Calculated properties

We ran Stillinger-Weber (force field) on Zn6CdSe2Te5 (R3m, No. 160) and found that its stiffness matrix element C44 is 23.47 GPa, its VRH Poisson's ratio is 0.320, its v_L (polycrystal) is 4.047 km/s, its transverse sound velocity v_t of the polycrystalline aggregate is 2.082 km/s and its Debye temperature from elastic wave velocities is 230.3 K.
We ran SevenNet-l3i5+D3(BJ) (machine-learned potential) on ScZnInO4 (R3m) and found that its stiffness matrix element C44 is 48.17 GPa.
We ran GGA-PBEsol on face-centered cubic palladium and found that its stiffness matrix element C44 is 77.80 GPa. Measurements on it find a C44 of 72 GPa (single crystal).
When CsCl-type PbLi is calculated with PBE+D3(BJ), the stiffness matrix element C44 is 17.62 GPa, the VRH Poisson's ratio is 0.334, the v_L (polycrystal) is 2.627 km/s, the transverse sound velocity v_t of the polycrystalline aggregate is 1.313 km/s and the Debye temperature from elastic wave velocities is 158.5 K.